First-principles data

| Crystal | Symmetry | System | Method | Remark | top zone-centre optical mode [1/cm] |
|---|---|---|---|---|---|
| LuLiO2 | P63/mmc | - | PBEsol | without LO-TO splitting | 891 |
| Mg₂Zn₂S₃Se | P3m1 | uniaxially strained by +2% along [112̄0], zero transverse strain | PBEsol | without LO-TO splitting | 373 |
| inverse spinel Cd2SnO4 | Imma | - | PBEsol | without LO-TO splitting | 592 |
| B₆P₂AsSb₃ | P3m1 | -0.8% biaxial strain parallel to (101̄0) | PET-MAD-S 1.6 (machine-learned potential) | without LO-TO splitting | 783 |